Computed values

Task: estimate the HSE06 result for the (010) orthorhombic Hf2Sr3O7 surface in Ccce (terminated by O over Sr, from the bulk band edges).
Answer: ionization energy 4.99 eV

Task: estimate the r2SCAN result for the (001) monoclinic hafnium(IV) selenite surface in P21/c (terminated by Se (out of SeO) over O, O (out of SeO) and O, from the bulk band edges).
Answer: ionization energy 6.89 eV

Task: estimate the r2SCAN result for the (001) surface of NaPr2IrO6 in P21/c (ending in 1.5 O (out of 2 O) over NaIr, from the bulk band edges) (remark: 4f levels left out).
Answer: ionization energy 4.61 eV

Q: What does r2SCAN give for the (011) orthorhombic ordered Sn0.75Ge0.25O2 surface in Immm (terminated by 2 O over SnGe, from the bulk band edges)?
A: The ionization energy is 8.27 eV.

Task: estimate the r2SCAN+U result for the (0001) trigonal VTa2Ba3O9 surface in P-3m1 (terminated by a half layer of V over Ba, from the bulk band edges).
Answer: ionization energy 2.52 eV

Task: estimate the HSE06 result for the (10-1) monoclinic SnHfCa2N4 surface in P2/m (terminated by CaHfN2 over N, from the bulk band edges).
Answer: ionization energy 4.07 eV

Task: estimate the HSE06 result for the (010) monoclinic dicesium sodium hexacyanocobaltate surface in P21/c (terminated by N over N, C and C, from the bulk band edges).
Answer: ionization energy 9.01 eV

Q: What does HSE06 give for the (011) surface of RbMnCl3·2H2O in P-1 (ending in Rb over Cl, from the bulk band edges)?
A: The ionization energy is 6.73 eV.

Task: estimate the HSE06 result for the (010) triclinic Rb2Ni(H2P2O7)2·2H2O surface in P-1 (terminated by a half layer of O over H and O, from the bulk band edges).
Answer: ionization energy 8.40 eV

Task: estimate the r2SCAN result for the (010) orthorhombic TiAg2SrS4 surface in I222 (terminated by 2 S over SrAg2Ti, from the bulk band edges).
Answer: ionization energy 5.11 eV

Q: What does HSE06 give for the (10-1) monoclinic AgSbSO2F6 surface in P21/c (terminated by 4 F over F, from the bulk band edges)?
A: The ionization energy is 8.63 eV.

Task: estimate the r2SCAN result for the (011) monoclinic In2BaO4 surface in P21/c (terminated by O (out of BaIn2O2) over BaIn2O (out of BaIn2O2) and 2 O, from the bulk band edges).
Answer: ionization energy 5.32 eV

Task: estimate the r2SCAN+U result for the (01-12) rhombohedral RhFe3Zn2O8 surface in R-3m (terminated by a half layer of Zn over Fe2O4, from the bulk band edges).
Answer: ionization energy 5.31 eV

Q: What does HSE06 give for the (310) tetragonal GeVO4 surface in I41md (terminated by 2 O over GeV, from the bulk band edges)?
A: The ionization energy is 8.09 eV.

Q: What does HSE06 give for the (001) tetragonal ordered CuIn0.5Ga0.5Se2 surface in I-42m (terminated by a half layer of Cu over 2 Se, from the bulk band edges)?
A: The ionization energy is 5.23 eV.

Task: estimate the HSE06 result for the (100) tetragonal ordered Cd0.5Zn0.5S surface in P-4m2 (terminated by CdS over ZnS, from the bulk band edges).
Answer: ionization energy 6.50 eV

Q: What does HSE06 give for the (10-11) surface of ZrNb3O6 in R-3 (ending in O over O and ZrNb, from the bulk band edges)?
A: The ionization energy is 4.62 eV.

Q: What does r2SCAN+U give for the (110) tetragonal spinel manganese orthotitanate surface (terminated by a half layer of Mn over O, from the bulk band edges)?
A: The ionization energy is 4.55 eV.

Task: estimate the r2SCAN result for the (001) orthorhombic TaBi3O7 surface in C2221 (terminated by Bi2O3 over O, from the bulk band edges).
Answer: ionization energy 4.80 eV

Q: What does HSE06 give for the (103) tetragonal In2CuAgS4 surface in I-42m (terminated by a half layer of Ag over S, from the bulk band edges)?
A: The ionization energy is 5.90 eV.

Task: estimate the r2SCAN result for the (102) high-temperature Ru2Ge3 surface (terminated by Ge over Ge and 2 Ru, from the bulk band edges).
Answer: ionization energy 4.29 eV

Task: estimate the r2SCAN result for the (110) surface of ZnSiAsP in I212121 (ending in ZnSiP2 over ZnSiAs2, from the bulk band edges).
Answer: ionization energy 5.42 eV

Task: estimate the HSE06 result for the (001) monoclinic V3Ga2MgO8 surface in C2/m (terminated by Mg over Ga, from the bulk band edges).
Answer: ionization energy 4.42 eV

Q: What does HSE06 give for the (100) orthorhombic tetraindium triselenide surface in Pnnm (terminated by InSe2 over InSe, from the bulk band edges)?
A: The ionization energy is 5.51 eV.